Formula & Space group & Case & Theory & Remark & Result \\
\hline
orthorhombic Zn7PdCa2 & C222, #21 & - & SOGGA & doubtful & near-Fermi-level density of states (DOS, window half-width ≈ 0.4 eV) 0.395 states/eV per atom \\
orthorhombic WHfSi & Pnma, #62 & Ni_Si center, sublattice concentration 1/8 & HSEsol & - & near-Fermi-level density of states (DOS, window half-width ≈ 0.4 eV) 0.255 states/eV per atom \\
monoclinic Co3PdSiGe3 & Cm, #8 & - & r²SCAN+rVV10 & - & near-Fermi-level density of states (DOS, window half-width ≈ 0.4 eV) 0.521 states/eV per atom \\
CsCl-type RuTi & - & Sc_Ru center, doped with 25% scandium & optB88-vdW & - & near-Fermi-level density of states (DOS, window half-width ≈ 0.4 eV) 0.963 states/eV per atom \\
Ti5VGa6 & Immm & neutral Ga-on-Ti antisite (site 2 of 3), 36-atom cell & HSE06 & - & near-Fermi-level density of states (DOS, window half-width ≈ 0.4 eV) 0.420 states/eV per atom \\
tetragonal Rh2SrP2 & I4/mmm, #139 & As_P center, sublattice concentration 1/10 & r²SCAN+SOC & - & near-Fermi-level density of states (DOS, window half-width ≈ 0.4 eV) 0.619 states/eV per atom \\
orthorhombic TaMo2VS8 & Imm2, #44 & neutral v_S center (site 3 of 4), 24-atom simulation cell & rVV10 & - & near-Fermi-level density of states (DOS, window half-width ≈ 0.4 eV) 0.362 states/eV per atom; spin polarization ratio near the Fermi energy -17.25 %; total spin magnetic moment of the cell 3.217 μB; maximum spin magnetic moment on a single atom 1.001 μB \\
orthorhombic Pd14NbTi & Cmmm, #65 & - & HSE06 & doubtful & near-Fermi-level density of states (DOS, window half-width ≈ 0.4 eV) 0.369 states/eV per atom \\
PtAgBi6 & R-3 & neutral Bi-on-Ag antisite, 32-atom cell & HSE06 & - & near-Fermi-level density of states (DOS, window half-width ≈ 0.4 eV) 0.453 states/eV per atom \\
monoclinic Ge2SiC & Pm, #6 & neutral V_Si center (next to 2 Ge and 2 Si), 24-atom simulation cell & GFN1-xTB (tight binding) & - & near-Fermi-level density of states (DOS, window half-width ≈ 0.4 eV) 0.152 states/eV per atom \\
La5Si3O & P63/mcm & - & TASK & doubtful: the run may have ended in a false, metastable or unconverged electronic or spin state & near-Fermi-level density of states (DOS, window half-width ≈ 0.4 eV) 0.430 states/eV per atom \\
famatinite-type Cu3AsSe4 & - & - & PBEsol+D3+SOC & doubtful: the average over energy may be far from the value at the Fermi level itself, and can even change the other way & near-Fermi-level density of states (DOS, window half-width ≈ 0.4 eV) 0.377 states/eV per atom \\